1. Ge3O8Si in Immm, biaxially strained by +1.5% in the (001) plane: PBE+D3(BJ) cell volume per atom 9.5 Å³/atom